First-principles data

crystal  space group  case  functional  calculated electronic band gap [eV]
InMgSrBa  F-43m, no. 216  -  HSE06  0.00
MoVTe4  Cm  sheet, 3 layers  vdW-DF2  0.00
SrMgHfPt2  I-4m2  (100) surface, 6.5 Å film  HISS+SOC  0.00
Al2InP2Sb(010) surface  Imm2, no. 44  12.4 Å film  HSE06  0.69